Within rev-vdW-DF2//r2SCAN+rVV10, the etch step (*Si)2SiF2 + Br2(g) → (*Si)SiBrF2 + *SiBr (Br2 breaking the Si-Si back bond; once the site has reacted with 1 F2) on F-Si(111) surface with each top Si atom singly terminated (periodic slab with a lateral area of 1.15 nm²) (remark: not checked against measurements; an adsorbed atom starts beneath the surface) is found to have a ΔE_ads prior to reaction (< 0 when bound) of -0.21 eV.
The ligand transfer F* + Zn(CH3)2 → CH3* + ZnF(CH3), which hands CH3 to a top Al atom (originally bonded to 2 O and 2 F) on amorphous Al₂O₃ with 7.2 F/nm² (lateral cell area of 1.11 nm²) was studied in ωB97M-V//r2SCAN+rVV10 (remark: not checked against measurements; one patch of a glass that a learned potential made; the surface is metastable, as it has a lower form), where its ΔE_ads before reaction (negative if bound) equals -0.63 eV, its overall reaction energy, separated reactants to separated products equals 0.70 eV, its reaction energy to the adsorbed products, referenced to the separated reactants, excluding desorption equals -1.02 eV and its desorption energy of the gaseous reaction product equals 1.72 eV.
The etch step *Si + *NH2 + HBr(g) → *Si-Br + NH3(g) (HBr turning NH2 into NH3; once the site has reacted with 2 HBr) on pristine (0001) facet of β-phase Si₃N₄ (periodic slab with a lateral area of 1.50 nm²) was studied in HSE06-D3(BJ)//r2SCAN+rVV10 (remark: not checked against measurements; the surface is metastable, as it has a lower form), where its ΔE_ads prior to reaction (< 0 when bound) equals -0.95 eV and its E(adsorbed products) − E(separated reactants) equals -2.37 eV.
Within ωB97M-V//r2SCAN+rVV10, the reaction Zn(CH3)2(g) → ZnCH3* + CH3* (dissociative adsorption; ZnCH3 goes to the P atom and CH3 to the In atom) at two bonded surface atoms (bare In and bare P) on clean (2×2)-reconstructed InP(111)A surface (1.80 nm² slab cell) (remark: not checked against measurements) is found to have an adsorption energy of the reactant before it reacts (negative values mean binding) of -0.55 eV and a ΔE_rxn from the separated reactants to the product of -1.72 eV.
Within ωB97M-V//r2SCAN+rVV10 with a CCSD(T) cluster correction, the ligand transfer F* + B(OCH3)3 → OCH3* + BF(OCH3)2, which hands OCH3 to a top Si atom (originally bonded to 3 O and 1 F) on α-cristobalite SiO2(101) with 4.9 F per nm² (1.63 nm² cell) (remark: not checked against measurements) is found to have a ΔE_ads before reaction (negative if bound) of -0.41 eV, an overall reaction energy, separated reactants to separated products of 0.11 eV, a reaction energy to the adsorbed products, referenced to the separated reactants, excluding desorption of -0.33 eV and a desorption energy of the gaseous reaction product of 0.44 eV.
The etch step (*Ge)GeBr3 + F(g) → *Ge• + GeBr3F(g) (F• breaking the last Ge-Ge back bond; once the site has reacted with 2 Br2) on mono-Br-terminated Ge(100)-(2×1) (one Br bonded to each dimer atom) (lateral cell area of 1.28 nm²) was studied in RPBE//r2SCAN+rVV10 (remark: not checked against measurements; includes the strain of a crowded layer), where its ΔE_ads before reaction (negative if bound) equals -0.94 eV.
The reaction AsH3(g) + Cl* → AsH2* + HCl(g) (exchange with a surface group; the molecule's H atom bonds to the surface group's Cl atom, and the rest of the molecule stays on the surface) at a surface Ga atom at the trench's edge on otherwise clean (001) surface of GaAs in the β2(2×4) structure (neighbouring As atom carrying H, lateral cell area 2.55 nm²) was studied in r2SCAN+rVV10 (remark: not checked against measurements), where its adsorption energy of the reactant before it reacts (negative values mean binding) equals -0.75 eV, its reaction energy ΔE, separated reactants → separated products equals 0.47 eV, its reaction energy to the adsorbed product state, referenced to the separated reactants, before desorption equals 0.07 eV and its energy cost of desorbing the gaseous product from the surface equals 0.40 eV.
The reaction O-Ti(OiPr)3* + H2O → O-Ti(OH)(OiPr)2* + iPrOH (co-reactant's ligand exchange; following O-H* + Ti(OiPr)4 → O-Ti(OiPr)3* + iPrOH; the grafted Ti is bonded to two O of the surface) on hydroxylated monoclinic HfO2(-111), with 2.3 terminal OH and 2.3 bridging OH per nm² (1.31 nm² cell) was studied in r2SCAN+rVV10 (remark: not checked against measurements), where its adsorption energy of the reactant before it reacts (negative values mean binding) equals -1.30 eV, its reaction energy ΔE, separated reactants → separated products equals 0.27 eV, its reaction energy to the adsorbed product state, referenced to the separated reactants, before desorption equals 0.16 eV and its energy cost of desorbing the gaseous product from the surface equals 0.11 eV.